At the PBE+D3(BJ) level, a neutral In vacancy (site 4 of 5) in In5AlP2As4 (Pm) (24-atom cell, from the pure elements) (remark: doubtful: it includes the strain energy of another functional's geometry) shows an E_form of 3.53 eV.